DFT results

Q: What does TASK give for WCdN2 (space group P6_3/mmc, No. 194) (lattice fixed to that of ZnWN2)?
A: The calculated bandgap is 0.73 eV.

Task: estimate the GGA-PBEsol result for In12Mn (space group Im-3, No. 204) (at a pressure of 3 GPa).
Answer: calculated bandgap 0.00 eV

Q: What does HSE06 hybrid DFT give for TiGeO4 (space group P-421m)?
A: The calculated bandgap is 3.25 eV.

Task: estimate the MS2 result for KBaHgSb (space group P-43m).
Answer: calculated bandgap 0.87 eV

Q: What does HSE03 give for FePd2Ni (space group P4/mmm, No. 123)?
A: The calculated bandgap is 0.00 eV.

Task: estimate the r2SCAN+D3(BJ) result for Sn2TaSSe5 (space group P3m1, No. 156) (-1.5% biaxial strain parallel to (0001)).
Answer: calculated bandgap 0.00 eV

Q: What does optPBE-vdW give for CuCa2Ge2 (space group C2/m, No. 12) (+1% uniaxial strain parallel to [100])?
A: The calculated bandgap is 0.00 eV.

Q: What does GGA-PBEsol give for FeLiNa2H6 (space group P-3m1, No. 164)?
A: The calculated bandgap is 0.00 eV.

Task: estimate the HSE06 hybrid DFT result for AlCdZr2 (space group P4/mmm, No. 123).
Answer: calculated bandgap 0.00 eV

Q: What does GGA-PBEsol give for BeNaKGeCl6 (space group R3, No. 146) (+1% biaxial strain parallel to (0001))?
A: The calculated bandgap is 3.97 eV.

Task: estimate the r2SCAN meta-GGA result for ZnMgSi2O6 (space group P3m1, No. 156) (lattice fixed to that of CdZnSi2O6).
Answer: calculated bandgap 1.41 eV

Q: What does EV93 give for SnMg2SiN4 (space group I-42m, No. 121) (at a pressure of 4.5 GPa)?
A: The calculated bandgap is 1.87 eV.

Q: What does HSE06 hybrid DFT give for Hg8SeTe7 (space group Fmm2) (on the lattice of Cd8SeTe7)?
A: The calculated bandgap is 0.00 eV.

Task: estimate the HSE06 hybrid DFT result for ZnNiPtTi (space group I-4m2, No. 119).
Answer: calculated bandgap 0.00 eV

Task: estimate the PBEsol+D3(BJ) result for Sn3Zn4SiP8 (space group C2, No. 5) (+2.4% biaxial strain parallel to (001)).
Answer: calculated bandgap 0.88 eV

Q: What does PBEsol+DMFT give for Fe2PtAl3 (space group P4/mmm) (-1% uniaxial strain along [100])?
A: The calculated bandgap is 0.00 eV.